Within mBEEF, a Pb_In center (site 1 of 5) in monoclinic In5GaP4Sb2 in Pm (site fraction 1/10) (remark: doubtful: it includes the strain energy of another functional's geometry) is found to have a substitution energy of 1.4 eV. Within DFT-PBEsol, a Co_Ni center in tetragonal NbNi2Si2 in I4/mmm (site fraction 1/10) is found to have a density of states within about 0.4 eV of the Fermi level of 0.596 states/eV per atom, a spin polarisation near the Fermi level of -1.76 %, a net spin moment of the cell of 0.659 μB and a largest spin moment on one atom of 0.288 μB. Within DFT-r2SCAN, monoclinic Hf3Ti2TaN6(010) surface in C2/m (thickness t = 14.0 Å) is found to have a surface energy of 2.7 J/m². tetragonal ZrIn2Al(100) surface in I4/mmm (thickness t = 6.2 Å) was studied in HISS, where its work function equals 4.3 eV. monoclinic Sn2Te in P21/m was studied in DFT (LDA), where its density of states within about 0.4 eV of the Fermi level equals 0.226 states/eV per atom. Within TM, a Pb_Sn center (site 3 of 3) in monoclinic Sn5BiSe6 in C2/m (site fraction 1/20) (remark: doubtful: the cells may differ in a second way, such as a distortion that only some of them made, so their differences needn't come from the stated change) is found to have a density of states within about 0.4 eV of the Fermi level of 0.322 states/eV per atom. cubic CoAsTe in P213 was studied in DFT-HSE06, where its calculated widest gap near the Fermi level equals 1.042 eV and its calculated gap between filled and empty levels equals 1.042 eV. Within mTASK, gamma-TiCu in P4/nmm is found to have a density of states within about 0.4 eV of the Fermi level of 0.521 states/eV per atom. hexagonal MoAl5 in P6322 was studied in DFT-HSE06, where its density of states within about 0.4 eV of the Fermi level equals 0.160 states/eV per atom. The (110) surface of Ca3Mg4Sc in P4/mmm (8.0 Å film) was studied in DFT-r2SCAN, where its work function equals 3.3 eV. LaYbS3 in Cmcm was studied in SOGGA, where its bulk modulus equals 83 GPa. Within PET-OMat-S (machine-learned potential), monoclinic Ti2Nb4Mo8AlAg in C2/m is found to have a volume of 16 Å³ per atom. Within BEEF-vdW, a neutral Se_Sn center in orthorhombic Ca2SnSe4 in Cmmm (pure-element reservoirs, 28-atom supercell) (remark: doubtful: it includes the strain energy of another functional's geometry) is found to have a formation energy of 1.7 eV. triclinic In3Bi3Te2Se4 in P1 was studied in DFT-r2SCAN, where its volume equals 32 Å³ per atom. orthorhombic FeCo5(010) surface in Cmmm (thickness t = 21.0 Å) was studied in HISS, where its density of states within about 0.2 eV of the Fermi level equals 0.229 states/eV per atom, its spin polarisation near the Fermi level equals -15.60 % and its largest spin moment on one atom equals 3.486 μB. Within DFT-r2SCAN, tetragonal LaRhP(110) surface in I41md (thickness t = 7.2 Å) is found to have a calculated band gap of 0.0 eV. Measurements on bulk LaRhP (I41md) find a band gap of 0 eV (a metal, no gap). monoclinic Mg4NiO5 in C2/m was studied in vdW-DF2 (remark: doubtful), where its hole mass (harmonic mean over directions) equals 4.058 m_e. Within r2SCAN0, a Te_Cd center in hexagonal cadmium monosulfide (site fraction 1/24) is found to have a calculated widest gap near the Fermi level of 2.290 eV and a calculated gap between filled and empty levels of 2.290 eV. In experiments on undoped CdS (wurtzite, P63mc), the band gap is 2.5 eV (bulk). The (100) surface of SrPtCuAs2 in P4/nmm (4.3 Å film) was studied in PET-MAD-S 1.6 (machine-learned potential), where its surface energy equals 0.7 J/m². Within DFT-r2SCAN, a neutral Va_Co center (next to 11 Co and 1 Pd) in tetragonal Co8Pd in I4/mmm (supercell of 27 atoms) is found to have a mean outward shift of the defect site's first shell of neighbours of -0.003 Å and a largest shift of a host atom of 0.118 Å. A (10-10) thin film of CoNiGe (slab thickness of about 11 Å, indexed in the ordered cell, Co atoms nearest the surface replaced with Pt) was studied in DFT (LDA), where its calculated band gap equals 0.0 eV. A neutral Na_Mg center in cubic NaMgIrH6 in F-43m (supercell of 36 atoms) was studied in DD-r2SCANH, where its calculated widest gap near the Fermi level equals 3.875 eV, its calculated gap between filled and empty levels equals 0.000 eV, its net spin moment of the cell equals 1 μB and its largest spin moment on one atom equals 0.086 μB. MgAg3ZnGa in P21/m was studied in PET-OMat-S (machine-learned potential), where its volume equals 18 Å³ per atom. A (10-10) thin film of Au5Al (~13 Å slab cut parallel to {11-20} of the hexagonal parent structure, with Hg occupying the outermost Au sites) was studied in DFT-r2SCAN, where its density of states within about 0.2 eV of the Fermi level equals 0.317 states/eV per atom. tetragonal Al2TeS in P4/mmm was studied in DFT (LDA), where its density of states within about 0.4 eV of the Fermi level equals 0.349 states/eV per atom and its energy of mixing from AlTe and AlS in the Fm-3m structure equals 108.9 meV/atom. Within PET-MAD-S 1.6 (machine-learned potential), a neutral Va_Pt center (site 2 of 5) in tetragonal VPt12Au3 in P4/mmm (pure-element reservoirs, 32-atom supercell) is found to have a formation energy of 0.7 eV. monoclinic In3Au6BiSb2 in Cm was studied in SevenNet-l3i5 (machine-learned potential), where its shear modulus (Hill average) equals 10.15 GPa, its Young's modulus (Hill average) equals 29.08 GPa, its highest zone-centre vibration of the computed cell equals 130.7 cm⁻¹, its energy of mixing from InAu2Sb and InAu2Bi in the R3m structure equals 0.187 meV/atom, its Poisson's ratio (Hill average) equals 0.432 and its longitudinal speed of sound in a polycrystal equals 2.748 km/s. A neutral Mg-on-Sc antisite in MgSc2In in Fm-3m (32-atom cell) was studied in DFT-r2SCAN, where its density of states within about 0.4 eV of the Fermi level equals 0.717 states/eV per atom. cubic ZnCr2Te4 in Fd-3m was studied in PBEsol+DMFT, where its largest lasting moment of a d shell in the paramagnet equals 3.403 μB and its largest instantaneous moment of a d shell equals 3.607 μB. Pt substituting for Ge in Heusler FeCo2Ge in Fm-3m (1 in 8) was studied in r2SCAN+rVV10, where its density of states within about 0.4 eV of the Fermi level equals 0.342 states/eV per atom, its spin polarisation near the Fermi level equals 0.32 %, its net spin moment of the cell equals 46.61 μB and its largest spin moment on one atom equals 3.101 μB. monoclinic TlInF3 in C2/m was studied in DFT-PBEsol (remark: without LO-TO splitting), where its highest zone-center phonon equals 395 cm⁻¹. A neutral S-on-Pb antisite (site 1 of 2) in Pb3SnS4 in Amm2 (24-atom cell) was studied in r2SCAN+rVV10, where its mean outward shift of the defect site's first shell of neighbours equals 0.059 Å and its largest shift of a host atom equals 0.212 Å.